According to r²SCAN, Ga$_{11}$Y$_3$ (Immm, No. 71) has an elastic constant (C11) of 101 GPa, an elastic constant (C12) of 59.5 GPa, an elastic constant (C13) of 71.9 GPa, an elastic constant (C22) of 118 GPa, an elastic constant (C23) of 54.4 GPa and an elastic constant (C33) of 98.0 GPa.
According to r²SCAN, MoSc (Imma, No. 74) has an elastic constant (C11) of 208 GPa, an elastic constant (C12) of 61.3 GPa, an elastic constant (C13) of 69.3 GPa, an elastic constant (C22) of 193 GPa, an elastic constant (C23) of 67.6 GPa and an elastic constant (C33) of 172 GPa.